Calculated properties

Calculations on trigonal Ti2ScN3 (space group P-3m1) with PBEsol yield a logarithmically averaged phonon energy ħω_log of 38.5 meV, a London penetration depth λ_L in the clean limit of 46 nm, a clean-limit coherence length of 164 nm, a spread of SC gap Δ(k) over the FS of 45 % and a λ_ep⟨(ħω)²⟩ of 1096 meV².